First-principles data

ordered ScAs0.5Sb0.5 (space group P63/mmc), V(Sb)[0] defect, 32 atoms per supercell
functional: HSE
N(E) within ~0.4 eV of E_F: 0.273 states/eV per atom

CuBa2Ge3 (space group Fmmm), Cu(Ge)[0] defect (site 1 of 2), 24 atoms per supercell
functional: HLE17
N(E) within ~0.4 eV of E_F: 0.423 states/eV per atom

Mo5RuPtAl (space group Pmm2), Ag substituting for Pt, 1 in 4
functional: HSE
N(E) within ~0.4 eV of E_F: 0.433 states/eV per atom

BiPd3 (space group Pmma), V(Pd)[0] defect (site 3 of 4), 32 atoms per supercell
functional: HSE
N(E) within ~0.4 eV of E_F: 0.376 states/eV per atom

PdKRb2F6 (space group I4/m)
functional: r2SCAN-L
N(E) within ~0.4 eV of E_F: 0.302 states/eV per atom

La4Pt3Au (space group Pmm2), neutral La vacancy (next to 2 Au and 5 Pt), 32-atom cell
functional: OFR2
N(E) within ~0.4 eV of E_F: 0.768 states/eV per atom

Bi2FeZr3Hf3 (space group P31m), Na(Zr) defect, 1 of 9 replaced
functional: GGA-PBEsol
N(E) within ~0.4 eV of E_F: 0.844 states/eV per atom

L12 Co3Ta, Sb(Ta) defect, 12.5% Sb substitution
functional: AM05
N(E) within ~0.4 eV of E_F: 1.201 states/eV per atom

SrAu3Si2 (space group P-1), Ga substituting for Si (6-fold site), 1 in 8
functional: r²SCAN
N(E) within ~0.4 eV of E_F: 0.347 states/eV per atom

L12 Co3V, W(V) defect, 1 of 8 replaced
functional: GGA-PBEsol
N(E) within ~0.4 eV of E_F: 0.971 states/eV per atom

NbHf2B6 (space group P6/mmm)
functional: rSCAN
N(E) within ~0.4 eV of E_F: 0.207 states/eV per atom

Zn3Cu2PtHf3 (space group P-62m), Cd(Zn) defect, 16.7% Cd substitution
functional: AM05
N(E) within ~0.4 eV of E_F: 0.698 states/eV per atom

Au5Ta (space group Amm2), Zr(Ta) defect, 1 of 6 replaced
functional: GGA-PBEsol
N(E) within ~0.4 eV of E_F: 0.497 states/eV per atom

GaZnTi2 (space group P4/mmm), Pb(Ga) defect, 1 of 8 replaced
functional: vdW-DF3-opt1
N(E) within ~0.4 eV of E_F: 0.877 states/eV per atom

WNbTiN3 (space group P3m1)
functional: GGA-PBEsol
N(E) within ~0.4 eV of E_F: 0.297 states/eV per atom

Nb4FeP (space group P4/mcc), Ta substituting for Nb, 1 in 16
functional: r2SCAN+SOC
N(E) within ~0.4 eV of E_F: 0.871 states/eV per atom

IrCrTi2 (space group Fm-3m)
functional: DFT-LDA
N(E) within ~0.4 eV of E_F: 0.954 states/eV per atom
spin polarization around the Fermi energy: -30.19 %
maximum site-projected spin moment: 0.730 Bohr magnetons

GaZr2C (space group R3m), In(Ga) defect, 1 of 7 replaced
functional: r²SCAN
N(E) within ~0.4 eV of E_F: 0.366 states/eV per atom

Mo8WTa3 (space group Immm)
functional: GGA-PBEsol
N(E) within ~0.4 eV of E_F: 0.489 states/eV per atom

In3Cu8Mg (space group P3m1), Pb(In) defect (next to 12 Cu, 3 In and 1 Mg), 1 of 9 replaced
functional: r²SCAN
N(E) within ~0.4 eV of E_F: 0.235 states/eV per atom

Al3Ru4B2 (space group P4/mmm)
functional: optB88-vdW
N(E) within ~0.4 eV of E_F: 0.281 states/eV per atom

AlMn2Si (space group P4/mmm), As(Si) defect, 1 of 8 replaced
functional: HSE
N(E) within ~0.4 eV of E_F: 0.407 states/eV per atom
spin polarization around the Fermi energy: -43.48 %
total spin moment per cell: 45.03 Bohr magnetons
maximum site-projected spin moment: 3.035 Bohr magnetons

Nb4Ta2C3 (space group Cm), V(Ta)[0] defect (site 2 of 2), 27 atoms per supercell
functional: GGA-PBEsol
N(E) within ~0.4 eV of E_F: 0.522 states/eV per atom

ZrNbMn4 (space group F-43m), neutral Nb vacancy, 24-atom cell
functional: r2SCAN+rVV10
N(E) within ~0.4 eV of E_F: 0.904 states/eV per atom
spin polarization around the Fermi energy: 5.91 %
total spin moment per cell: 27.33 Bohr magnetons
maximum site-projected spin moment: 2.499 Bohr magnetons

MoTiB4 (space group P6/mmm)
functional: GGA-PBEsol
N(E) within ~0.4 eV of E_F: 0.344 states/eV per atom

Cu2Ta (space group P6/mmm), Zr(Ta) defect, 1 of 12 replaced
functional: SG4
N(E) within ~0.4 eV of E_F: 0.315 states/eV per atom

AlAgPdHf (space group F-43m)
functional: HSE
N(E) within ~0.4 eV of E_F: 0.314 states/eV per atom

Ba10Bi4O3 (space group I4/mmm), Pb substituting for Bi (9-fold site), 1 in 8
functional: GGA-PBEsol
N(E) within ~0.4 eV of E_F: 0.428 states/eV per atom

Zr4YN4 (space group I4/m)
functional: DFT-LDA
N(E) within ~0.4 eV of E_F: 0.345 states/eV per atom

Al2MnV (space group P4/mmm)
functional: GGA-PBEsol
N(E) within ~0.4 eV of E_F: 0.714 states/eV per atom
spin polarization around the Fermi energy: -5.54 %
maximum site-projected spin moment: 2.347 Bohr magnetons

GaNbTiC (space group P-6m2)
functional: r2SCAN+SOC
N(E) within ~0.4 eV of E_F: 0.311 states/eV per atom

ZnMn2V (space group P4/mmm)
functional: r²SCAN
remark: doubtful
N(E) within ~0.4 eV of E_F: 0.453 states/eV per atom
spin polarization around the Fermi energy: -1.19 %
maximum site-projected spin moment: 3.491 Bohr magnetons